Simulation summary

- Pb6SSe3Te2 (space group C2/m, No. 12): HSE06 calculated minimum vertical band gap 0.851 eV
- tetragonal silver gallium sulfide: GLLB-SC calculated minimum vertical band gap 2.312 eV; vs measured: band gap 2.6 eV (chalcopyrite, direct, approximate)
- indium antimonate (InSbO4) (space group I4_1/amd, No. 141): HSE06 calculated minimum vertical band gap 2.658 eV
- SrCaNCl (space group P63mc): r2SCAN calculated minimum vertical band gap 2.573 eV
- Sc2Ga3AlN6 (space group Cmmm, No. 65): HSE06 calculated minimum vertical band gap 2.236 eV
- Zn2SnSiAs4 (space group I-42m), +1.6% biaxial strain in the (001) plane, other dimensions held: HISS calculated minimum vertical band gap 0.984 eV, E_strain 6.086 meV/atom, average in-plane stress (tensile positive) 2.559 GPa
- NbRhSn (space group F-43m, No. 216), under uniaxial strain of +1.5% in the [111] direction, other dimensions fixed: HSE06 calculated minimum vertical band gap 1.495 eV
- wurtzite boron antimonide: HSEsol calculated minimum vertical band gap 1.950 eV
- ordered Ge0.25Si0.75 (space group C2/m, No. 12), at the lattice parameters of SnSi3: HISS calculated minimum vertical band gap 1.597 eV
- SiSSe (space group Ima2, No. 46): LDA calculated minimum vertical band gap 2.553 eV
- Li2ZnGeTe4 (space group I-42m, No. 121): revPBE0 calculated minimum vertical band gap 2.003 eV
- MgIn2GeN4 (space group I-42m, No. 121): GLLB-SC calculated minimum vertical band gap 1.985 eV
- RbIF6 (space group R-3, No. 148), at the lattice parameters of CsIF6: DD-RSH-CAM calculated minimum vertical band gap 8.123 eV
- RbNaZnO2 (space group C2/c): DD-r²SCANH calculated minimum vertical band gap 4.994 eV
- Cd4O3S (space group I-42m, No. 121), at a pressure of 12 GPa: HISS calculated minimum vertical band gap 2.305 eV
- Li3LaAs2 (space group P-3m1, No. 164): HSE06 calculated minimum vertical band gap 1.363 eV
- Cd2AgAlTe4 (space group I-42m, No. 121): HSE06 calculated minimum vertical band gap 1.763 eV
- Sn2Bi2STe4 (space group P-3m1): r²SCAN+rVV10 calculated minimum vertical band gap 0.517 eV
- K3H2F (space group Immm, No. 71), at a pressure of 1.5 GPa: r²SCAN+SOC calculated minimum vertical band gap 4.542 eV
- β-silicon nitride: PBE0 calculated minimum vertical band gap 6.807 eV; vs measured: Si3N4 (c (cubic), Fd-3m): band gap 4.8 eV
- Na2MgI4 (space group I4/mmm, No. 139): ωB97X calculated minimum vertical band gap 7.990 eV
- wurtzite gallium arsenide, shear strain of +2.25% between the [0001] and [11-20] directions: HSE06 calculated minimum vertical band gap 1.251 eV, E_strain 1.397 meV/atom, shear stress 0.867 GPa; vs measured: unstrained GaAs (sphalerite, F-43m): band gap 1.42 eV (298 K)
- Cd3Zn3S2Se4 (space group P3m1, No. 156): HSE06 calculated minimum vertical band gap 1.787 eV
- K6O2S (space group P-31m, No. 162), at a pressure of 6 GPa: HSE06 calculated minimum vertical band gap 2.847 eV